Task: estimate the DFT (r2SCAN) result for As substituted at Si sites of the B20 CoSi(001)/Ti(0001) coincidence interface (1.15 nm² of interface per solute atom, supercell with 6:15 surface cells, rotation angle 0°, in-plane strains in Ti of 3.4% and -0.5%) (remark: not checked against measurements; an idealized interface, with no sites tried inside the Ti; the partner has distorted; r2SCAN probably overstates its magnetism; a lower structure may exist; a lower, rearranged form isn't counted; may not be fully relaxed; the host has moments that may be an artifact; the interface was relaxed in a higher electronic state).
Answer: segregation energy from a substitutional site in bulk CoSi (negative if bound) (most stable site) -1.00 eV